Simulation summary

formula  system  theory  remark  result
atomic H adsorbed on Ir(111) precovered with 7.8 NH per nm²  1.03 nm² cell  RPBE//rev-vdW-DF2  the same calculation in rev-vdW-DF2 missed its lab check on clean surfaces  reaction energy of formation from gaseous H<sub>2</sub> -0.19 eV; change in adsorbate binding energy from the clean surface (positive = weakened, negative = strengthened) 0.18 eV
interstitial H near the Si<sub>4</sub>O<sub>5</sub>N<sub>2</sub>/Si(001) interface  0.9 Å into the Si from interface 1, bonded to 1 N at charge +1, bonded to 1 Si at charge -1, Fermi level at the VBM of Si, against H2 molecules  r²SCAN  one site in one model; not checked against measurements  formation energy (q = -1) 1.50 eV
OH adsorbed on Si-terminated NiSi2(111)  -  RPBE//rev-vdW-DF2  the same calculation in rev-vdW-DF2 missed its lab check  formation energy with H<sub>2</sub>O(g) and H<sub>2</sub>(g) as reference states -0.86 eV
interstitial H near the interface of amorphous HfO2 on amorphous In3GaZn2O8  3.6 Å into the amorphous In3GaZn2O8 from interface 2, bonded to 1 O at charge +1, bonded to 1 Ga + 1 In at charge -1, Fermi level at the VBM of amorphous In3GaZn2O8, against H2 molecules  HISS  one site in one model; not checked against measurements  formation energy (q = +1) -3.34 eV
CHC* on γ-TiAl(110) with Al termination  -  optB88-vdW//rev-vdW-DF2  the same calculation in rev-vdW-DF2 missed its lab check  formation energy with CH<sub>4</sub>(g) and H<sub>2</sub>(g) as reference states 2.04 eV
an O vacancy near the interface of SiO2 on the polar faces of 4H-SiC  5.0 Å into the amorphous SiO2 from interface 1, the Si face, (0001), of 4H-SiC against SiO2, at a site bonded to 2 Si, Fermi level at the VBM of 4H-SiC, against O2 molecules  HSE06  one site in one model; not checked against measurements  formation energy (q = +2) 6.01 eV; formation energy (q = +1) 6.59 eV; formation energy (q = 0) 5.97 eV
nitrogen-on-oxygen substitutional defect in amorphous indium-gallium-zinc oxide (In:Ga:Zn molar ratio of 1:4:1)  site: O, original coordination: 3 Ga (1.88, 1.89, 2.00 Å), Fermi level: CBM, reference states: ½N<sub>2</sub> and ½O<sub>2</sub>  HSE06  a learned potential made the glass; not checked against measurements, and a related check on crystals missed; a single hole may be bound too weakly; one site in one model; may include the glass's own relaxation  defect formation energy, q = 0 5.00 eV
H at an interstitial site near the interface between (0001)-oriented 4H-SiC and its Al<sub>2</sub>O<sub>3</sub> overlayer  2.5 Å into the 4H-SiC from interface 1, the Si face, (0001), of 4H-SiC against Al2O3, bonded to 1 C + 1 Si at charge +1, bonded to 3 Si at charge -1, Fermi level at the VBM of 4H-SiC, against H2 molecules  HSE06  one site in one model; its depth differs with its charge; not checked against measurements  formation energy (q = +1) 0.22 eV